DFT results

(11-20) ordered Mg₀.₅Hg₀.₅Se₀.₅Te₀.₅ surface (R3m, No. 160), 4.4 Å thick layer / HSE06@PBE / calculated band gap: 2.82 eV
PbSiCSn (Cm) / r²SCAN / calculated band gap: 0.00 eV